First-principles data

Calculations on a surface Ni atom (bonded to 6 Al and 3 Ni, and to 2 C of the adsorbate; level with the adsorbate-free surface's top heavy atom) beside intact adsorbed thiophene on clean NiAl(110) slab (coverage 1.08 per nm²) with PBEsol ΔSCF on r2SCAN+rVV10 geometries (remark: its lab check passed, but had no case like this) yield a core-level Ni 2p3/2 binding energy (from the Fermi level, calibrated to one measured line) of 853.01 eV and a core-level Ni 2p3/2 binding-energy shift (relative to the substrate's own line) of 0.14 eV.
Calculations on a surface Ni atom (bonded to 5 Si, and to Si of the adsorbate; 1.4 Å below the adsorbate-free surface's top heavy atom) beside reacted SiH2 (split into SiH (on Ni and Si) and H (on Ni)) on clean (010)-oriented NiSi surface (Pnma convention, b shorter than a and c) (coverage 0.89 per nm²) with PBEsol ΔSCF on r2SCAN+rVV10 geometries (remark: its lab check passed, but had no case like this; the thin slab distorts; the surface is metastable, as it has a lower form; its calibration, in a metal, may not carry over; other products may be lower) yield a core-level Ni 2p3/2 binding energy (from the Fermi level, calibrated to one measured line) of 853.39 eV.